{"compound": "Bi3SbSi6S18", "space_group": "P3", "method": "HSE06 hybrid DFT", "remark": "doubtful: the cell and its end members may not have kept one structure", "Bi₂Si₃S₉–Sb₂Si₃S₉ mixing energy (P63/m endmembers as reference) [meV/atom]": 1.112}